Calculated properties

r2SCAN+rVV10 gives Pm-3m Cu3Au(111) on Fm-3m Cu(111), fit 2 a work of separation of 3.48 J/m², a shortest distance across of 2.53 Å and a contact potential of 0.249 eV.

r2SCAN+rVV10 predicts that a calcium stannate (010) [Pnma]/strontium hafnate (010) [Pnma] stack has a work of separation of 3.23 J/m², a shortest distance across of 2.04 Å and an interface dipole of 2.05 eV.

r2SCAN+rVV10 gives P4/mmm SrNb4O6(001) on P-6m2 WC(10-10), fit 2 a work of separation of 1.73 J/m², a shortest distance across of 2.25 Å and a contact potential of -2.22 eV.

r2SCAN+rVV10 gives an aluminum(111) [Fm-3m]/Sb2TeSe2(0001) [R3m] stack (remark: this method failed a lab check: work of separation) a work of separation of 0.481 J/m².

r2SCAN+rVV10 predicts that Im-3m Li(110) on P6222 TaGe2(0001), fit 3 has a work of separation of 2.01 J/m², a shortest distance across of 2.52 Å and a contact potential of -1.20 eV.

r2SCAN+rVV10 predicts that a dysprosium oxide (110) [Ia-3]/CsAuCl3(112) [I4/mmm] stack has a work of separation of 0.411 J/m², a shortest distance across of 2.77 Å and an interface dipole of -0.819 eV.

r2SCAN+rVV10 gives a KDyS2(10-11) [R-3m]/molybdenum ditelluride (0001) [P6_3/mmc] stack, coincidence cell 2 a work of separation of 0.236 J/m², a shortest distance across of 3.34 Å and an interface dipole of -0.818 eV.

r2SCAN+rVV10 gives a sodium bromide (100) [Fm-3m]/SnF3(100) [Fm-3m] stack a work of separation of 0.348 J/m², a shortest distance across of 2.19 Å and an interface dipole of -0.387 eV.